Computed values

We ran r2SCAN meta-GGA on SrHOI (space group P63mc) and found that its mean electron effective mass is 0.36 electron masses.